Q: What does PBEsol+D3(BJ) give for GaBPSb (space group R3m)?
A: The CBM effective mass is 0.28 m₀.

Task: estimate the MACE-MPA-0 (machine-learned potential) result for TbSnAs (space group No. 187) (remark: without LO-TO splitting).
Answer: ω_max(Γ) 154 cm⁻¹